ZrIn2 (Pnma) was studied in r2SCAN, where its unscreened Drude plasma frequency ħω_p equals 3.99 eV, its lowest unscreened intraband plasma energy over electric-field directions equals 3.58 eV, its lowest bulk plasmon energy equals 13.27 eV, its solar absorptance α$_s$ (opaque) equals 46 %, its T$_{lum}$ (film thickness 10 nm) equals 23 % and its width of the hyperbolic frequency range equals 0.00 eV.